{"formula": "triclinic C₅H₅N₅O₂", "sg": "P-1, triclinic", "xc": "HSE06", "theoretical direct gap E_g^dir [eV]": 2.44, "theoretical band gap in the presence of spin-orbit coupling [eV]": 2.40}